## amorphous multicomponent oxide with In, Ga and Zn cations in a mole ratio of 1:4:1, O atom (bonded to 1 In, 2 Ga and 1 Zn; 3.23 Å from the defect) at an O vacancy holding one H (charge +1; as H on metal; the missing O was bonded to 3 Ga; nearest metals Ga at 1.7 Å, Ga at 1.9 Å, Ga at 2.4 Å, Ga at 3.6 Å and Ga at 3.8 Å)
LAK on r2SCAN geometries results
remark: such values missed their lab check; a learned potential made the glass
oxygen-17 quadrupolar coupling C_Q: 2.79 MHz

## amorphous multicomponent oxide with In, Ga and Zn cations in a mole ratio of 2:3:1, O atom (bonded to 2 In and 1 Ga at 1.82 to 2.23 Å), defect-free, melt-quenched sample 7
LAK on r2SCAN geometries results
remark: such values missed their lab check; a learned potential made the glass
oxygen-17 quadrupolar coupling C_Q: -2.98 MHz

## amorphous gallium zinc oxide with an atomic Ga:Zn ratio of 2:1, O atom (bonded to 1 Ga and 2 Zn; to 2 Ga and 2 Zn without the defect; 2.45 Å from the defect) at an O vacancy (charge 0; the missing O was bonded to 2 Ga and 2 Zn; nearest metals Zn at 1.6 Å, Zn at 1.6 Å, Ga at 1.9 Å, Ga at 2.5 Å and Ga at 3.5 Å)
HSE06 on r2SCAN geometries results
remark: such values missed their lab check; a learned potential made the glass
oxygen-17 quadrupolar coupling C_Q: 3.20 MHz

## amorphous gallium zinc oxide with an atomic Ga:Zn ratio of 5:1, O atom (bonded to 2 Ga and 1 Zn; 2.89 Å from the defect) at interstitial H (charge +1; as a hydroxyl; nearest metals Ga at 2.3 Å, Ga at 2.8 Å, Ga at 2.9 Å, Zn at 2.9 Å and Ga at 3.1 Å)
HSE06 on r2SCAN geometries results
remark: such values missed their lab check; a learned potential made the glass
oxygen-17 quadrupolar coupling C_Q: -3.16 MHz